DFT (r2SCAN) run on Si5C3 [P1], neutral C-on-Si antisite (next to 3 C), 32-atom cell finished: near-Fermi-level density of states (DOS, window half-width ≈ 0.4 eV) = 0.105 states/eV per atom
DFT (PBE) run on rhombohedral Cu₃HgC [R-3m], indium at the mercury position (In_Hg), site fraction 1/7 finished: substitution energy E_sub = -0.04 eV
PW91 run on (10-10) trigonal RhRu₂ surface [P-3m1], slab thickness = 11.7 Å (remark: doubtful: it includes the strain energy of another functional's geometry) finished: surface formation energy = 2.76 J/m²
DFT (PBEsol) run on CdZn2SeTe2 [P3m1], (11-20) surface, 6.4 Å film finished: VBM depth below vacuum = 5.41 eV
DFT (LDA) run on cubic HfRh₃ [Pm-3m], neutral interstitial hydrogen (Hᵢ), supercell of 32 atoms finished: near-Fermi-level density of states (DOS, window half-width ≈ 0.4 eV) = 0.861 states/eV per atom
SevenNet-0 (machine-learned potential) run on triclinic Al₃In₅O₁₂ [P1] finished: Voigt–Reuss–Hill shear modulus = 67.42 GPa, polycrystalline Young's modulus (Hill) = 177.0 GPa, maximum zone-centre phonon frequency ω_max of the modelled cell = 642.5 1/cm, mixing energy relative to In₂O₃ and Al₂O₃ in the Pbcn structure = 40.96 meV per atom, Poisson's ratio (Hill) = 0.313, polycrystalline longitudinal sound velocity = 6.207 km s⁻¹
DFT (PBEsol) run on monoclinic Ta₅NbC₆ [P2/m], phosphorus at the carbon position (P_C) (site 3 of 4), dopant: P, 8.33% finished: near-Fermi-level density of states (DOS, window half-width ≈ 0.4 eV) = 0.300 states/eV per atom
PBEsol+D3(BJ) run on trigonal InGaPAs [P3m1], mercury at the indium position (Hg_In) (next to 1 As and 3 P), dopant: Hg, 12.5% finished: calculated E_gap (HOMO-LUMO) = 0.000 eV
DFT (PBEsol) run on Hf3TiO8 [Immm], (010) surface, 10.1 Å film finished: VBM depth below vacuum = 7.25 eV
DFT (PBE) run on (10-10) stage-1 LiC₆ surface, slab thickness = 7.5 Å finished: work function = 5.56 eV
DFT (PBEsol) run on ScS, (110)-cut slab, ≈9 Å thick, Sc → In substitution at the outermost Sc sites finished: nearest-neighbor distance averaged over all atoms = 2.569 angstrom, separation of the outermost nuclei along the surface normal = 9.090 angstrom, minimum distance d_min from a substitution site to any atom in the rest of the slab = 2.750 angstrom
vdW-DF-cx run on cubic Ag₂O, fluorine at the oxygen position (F_O), site fraction 1/8 (remark: doubtful) finished: substitution energy E_sub = -0.19 eV
DFT (PBEsol) run on Ge3Si3N8 [P-6], neutral Ge vacancy, 28-atom cell, from the pure elements finished: E_form = 9.44 eV
DFT (PBEsol) run on TeSO6 [R-3] finished: lattice parameter along the a axis = 4.657 angstrom, length of lattice vector c = 12.25 angstrom
PBE+D3(BJ) run on monoclinic NbMoS₄ [Cm], free-standing 2D crystal, 2-layer finished: work function = 6.01 eV
SevenNet-0 (machine-learned potential) run on YTaO4 [P21] finished: B0 = 158 GPa